Simulation summary

HSE06 run on B replacing one Si atom near the interface of the HfO2/Si(001) stack after H addition, distance from interface 1 8.6 Å, within Si, upper (001) face adjoining HfO2 (remark: one site in one model; one charge is only metastable; the passivant doesn't stay bonded at the defect; this method missed its lab check) finished: (-1/-2) charge transition level above the Si VBM = 1.49 eV
DD-r²SCAN run on baddeleyite (ZrO2), fluorine interstitial defect next to chlorine incorporated on the oxygen sublattice (F_i–Cl_O), ground-state configuration in each charge state (remark: not checked against measurements) finished: Ω_rel at q = 0 = 7.9 Å3, slope of the defect formation energy versus biaxial strain in the (001) plane (tensile positive) for charge state 0 = -124 meV/%, strain derivative of the defect formation energy under uniaxial tension along [100], charge state 0 = -3 meV/%
rev-vdW-DF2 run on amorphous SiO2 slab bearing 4.1 OH per square nanometer of surface, band of the Si-O stretch of OH bonded to Si (mixed with the bend of OH bonded to Si; motion of the slab's own bonds; one mode per cell) at the reacting site after the step O-H* + (O)2MoCl3* → (O)3MoCl2* + HCl (earlier: MoCl5 binds at O-H and loses Cl as HCl, then the grafted group loses Cl as HCl to another O-H), simulation cell of 1.5 nm² (remark: such values missed their lab check in r2SCAN+rVV10; one small patch, and a learned potential made the glass; the product may have lower forms) finished: harmonic normal-mode frequency = 1002 cm⁻¹
r²SCAN run on one additional H atom incorporated in an amorphous Cu60Zr40 matrix, strongest binding site in one cell, Zr neighbor distances 2.05/2.06/2.13/2.15 Å (remark: a learned potential made the glass) finished: wavenumber of the lowest of three localised hydrogen modes in a rigid host = 1040 cm⁻¹, rigid-host ν_vib(H) for the middle of the three modes = 1105 cm⁻¹, ω_max of the three H vibrational modes in the frozen-host approximation = 1176 cm⁻¹